Calculated properties

Within MS-PBEl, the rhombohedral BaCa6 (10-10) surface (R-3) (thickness t = 9.5 Å) is found to have a workfunction of 2.60 eV.
Within DFT-r2SCAN, a (11-20)-oriented slab of NiCuAl3 (around 8 angstroms thick, outermost aluminum swapped out for cobalt) (remark: doubtful) is found to have a workfunction of 4.40 eV.
Within TM, the monoclinic Au3Sn2Bi (100) surface (P21/m) (thickness t = 14.4 Å) is found to have a workfunction of 4.22 eV.
Within SOGGA, the orthorhombic LaZrCu (001) surface (Cmcm) (thickness t = 12.3 Å) is found to have a workfunction of 3.41 eV.
the tetragonal VMo (110) surface (P4/nmm) (thickness t = 10.8 Å) was studied in MS-B86bl, where its workfunction equals 4.53 eV.
The (001) surface of NaPoSe2 (I41/amd) (11.9 Å film) was studied in AM05 (remark: doubtful), where its workfunction equals 4.18 eV.
Within HISS, the cubic TiRuRhIn (110) surface (F-43m) (thickness t = 8.8 Å) is found to have a workfunction of 4.28 eV.
Within DFT-HSE06, a (010)-oriented slab of HfAuN (approximately 10 Å thick, indexed in the ordered unit cell, with Ag on the outermost Au sites) is found to have a workfunction of 3.44 eV.
Within DFT-PBEsol, the orthorhombic HfGe (001) surface (Cmcm) (thickness t = 9.6 Å) is found to have a workfunction of 3.67 eV.
Within GAM, the tetragonal Ti4Pd4Au3 (001) surface (I4/mmm) (thickness t = 15.7 Å) is found to have a workfunction of 4.73 eV.
the tetragonal NiB (110) surface (I41/amd) (thickness t = 4.1 Å) was studied in TM, where its workfunction equals 5.33 eV.
Within DFT-r2SCAN, a (100)-oriented slab of VWRu (around 8 angstroms thick, outermost ruthenium swapped out for nickel) is found to have a workfunction of 3.73 eV.
The (100) surface of BaAu2GaGe (P4/nmm) (9.2 Å film) was studied in DFT-r2SCAN, where its workfunction equals 3.65 eV.
the hexagonal Mg4PtPdGe2 (11-20) surface (P-6m2) (thickness t = 10.9 Å) was studied in MS-B86bl, where its workfunction equals 4.03 eV.
the tetragonal SrCoNiP2 (100) surface (I-4m2) (thickness t = 3.8 Å) was studied in DFT-PBEsol, where its workfunction equals 4.71 eV.
Within N12, the rhombohedral Ti2Ru3Sb2 (11-20) surface (R3m) (thickness t = 8.7 Å) is found to have a workfunction of 3.71 eV.